First-principles data

Q: What does r²SCAN+U give for K3CoO2(O2) (Pmmm)?
A: The ΔHf is -1.2 eV atom⁻¹.